Computed values

| Crystal | System | Method | Remark | Result |
|---|---|---|---|---|
| gaseous V(SMe)4 | name: tetrakis(methanethiolato)vanadium | PBE0-D3(BJ)//ωB97X-D3(BJ) | not checked against measurements | electron affinity (vertical) 1.72 eV; adiabatic electron affinity 2.25 eV; VDE (anion) 2.55 eV |
| gaseous WCl5(NiPr2) | name: pentachloro(diisopropylamido)tungsten | ωB97M-V//ωB97X-D3(BJ) | not checked against measurements; far from the other functionals | electron affinity (vertical) 3.70 eV; adiabatic electron affinity 3.93 eV; VDE (anion) 4.07 eV |
| gaseous VCl3(NMe2) | name: trichloro(dimethylamido)vanadium | CCSD(T)//ωB97X-D3(BJ) | not checked against measurements; spin-contaminated | electron affinity (vertical) 2.26 eV |
| gaseous Fe(acac) | name: (acetylacetonato)iron | CCSD(T)//ωB97X-D3(BJ) | not checked against measurements; a ground state's spin is unsure; not a one-electron transition, so may not be a spectrum's first strong band | electron affinity (vertical) 0.54 eV |